DFT results

compound & space group & theory & result & expt. \\
\hline
NaReO$_{4}$ & No. 63 & r2SCANh & calculated minimum direct band gap 5.77 eV; density ρ 4.66 g/cm3; energy above the convex hull of competing phases 12 meV/atom & NaReO4 (I41/a): density 5.39 g/cm³ (298 K) \\
BiInO3 & Pna21 & r2SCANh & calculated minimum direct band gap 4.33 eV; calculated E$_{g}$ (with SOC) 3.77 eV; density ρ 8.79 g/cm3; energy above the convex hull of competing phases 34 meV/atom & - \\